Computed values

With GGA-PBE, we obtain for substitutional Al on the Ti site (AlTi) in O4SnTi (F-43m, No. 216) (site fraction 1/4) a net μ_spin per cell of 1 μB and a largest atomic spin magnetic moment of 0.204 μB.
Calculations on the neutral N self-interstitial (N_i) in AlInN2 (P3m1, No. 156) (calculated in a cell of 36 atoms) with r²SCAN yield a net μ_spin per cell of 1 μB and a largest atomic spin magnetic moment of 0.416 μB.